First-principles data

tetragonal strontium titanium oxide [I4/mcm], Cd incorporated on the Ti sublattice (Cd(Ti)), charge -1, spin 1/2, about C1 symmetry, nucleus: Cd with 6 O at 2.14 to 2.22 Å, part of the defect, 4.38 Å from the atom with the most spin
functional: PBEsol on HSE06 geometries
remark: this charge is never the stable one; some of the distortion may be the host's own; the isotropic part lacks core polarization
A_iso(¹¹¹Cd): 45.4 MHz
b(¹¹¹Cd) [A∥ = a + 2b]: -23.4 MHz

wurtzite GaN [P63mc], Ca on Ga's site next to Cd on Ga's site, charge -1, spin 1/2, about Cs symmetry, nucleus: Cd with 4 N at 2.15 to 2.18 Å, part of the defect, 2.18 Å from the atom with the most spin
functional: DD-PBE0 on HSE06 geometries
remark: the isotropic part lacks core polarization
A_iso(¹¹¹Cd): 188 MHz
b(¹¹¹Cd) [A∥ = a + 2b]: -13.3 MHz